DFT results

Q: What does DFT (PBEsol) give for Ga4PSb3 (Pmm2)?
A: The ρ is 5.349 g/cc, the mean nearest-neighbour distance is 2.505 Å, the length of lattice vector a is 4.201 Å, the unit-cell parameter b is 8.413 Å, the unit-cell parameter c is 5.930 Å and the ⟨d⟩ from the Ga site to its 4 NNs is 2.576 Å.

Task: estimate the DFT (PBE) result for B2AlN3 (I-4m2).
Answer: ρ 3.393 g/cc, mean nearest-neighbour distance 1.655 Å, length of lattice vector a 2.722 Å, unit-cell parameter c 11.97 Å and ⟨d⟩ from the B site to its 4 NNs 1.621 Å

Task: estimate the rev-vdW-DF2 result for hexagonal ReWS2Se2 (P-6m2).
Answer: ρ 8.416 g/cc, mean nearest-neighbour distance 2.471 Å, length of lattice vector a 3.293 Å, unit-cell parameter c 12.44 Å and ⟨d⟩ from the W site to its 6 NNs 2.544 Å

Task: estimate the r2SCAN meta-GGA result for SnGe (P63mc).
Answer: ρ 5.530 g/cc, mean nearest-neighbour distance 2.649 Å, length of lattice vector a 4.317 Å, unit-cell parameter c 7.119 Å and smallest separation between any tin atom and another atom 2.649 Å